## C-site vacancy close to the SiO2/4H-SiC interface, model 3 with SiO2 on both polar faces, 1.2 Å into the 4H-SiC from interface 1, the Si face, (0001), of 4H-SiC against SiO2, at a site bonded to 4 Si
TASK results
remark: one site in one model; a metastable level in HSE06; the defect moves or rebonds away from this site; the same calculation in HSE06 missed its lab check
transition level above valence band of 4H-SiC (+2/+1): 1.31 eV
transition level above valence band of 4H-SiC (+1/0): 0.68 eV